Computed values

When Cd4Te3S in R3m, rhombohedral is calculated with G0W0 with spin-orbit coupling, the calculated band gap is 1.02 eV. We ran HSE06 hybrid DFT on K2MgNb4O8 in R-3m, rhombohedral and found that its calculated band gap is 2.15 eV. When B2P2O7F2 in R-3, rhombohedral is calculated with HSE06 hybrid DFT, the calculated band gap is 9.23 eV. We ran HSE06 hybrid DFT on scandium oxysulfide in P6_3/mmc, hexagonal and found that its calculated band gap is 3.19 eV. We ran HSE06 hybrid DFT on Sn2Ge in Pnna, orthorhombic and found that its calculated band gap is 1.20 eV. We ran HSE06 hybrid DFT on RaSiO3 in P63/mmc and found that its calculated band gap is 6.26 eV. When CdZnInSbTe2 in Cc, monoclinic is calculated with DD-r2SCANH with spin-orbit coupling, the calculated band gap is 1.26 eV. When ScMo2S4Cl3 in P312, trigonal is calculated with HSE06 hybrid DFT, the calculated band gap is 2.07 eV. When triclinic nickel metavanadate is calculated with r2SCAN+U, the calculated band gap is 2.22 eV. We ran HSE06 hybrid DFT on CaTi2O2N2 in R-3m, rhombohedral and found that its calculated band gap is 1.83 eV. We ran HSE06 hybrid DFT on Sc2RhTa3O6F12 in P-3, trigonal and found that its calculated band gap is 4.59 eV. We ran HSE06 hybrid DFT on Mn2Sb2S5 in C2/m and found that its calculated band gap is 0.87 eV.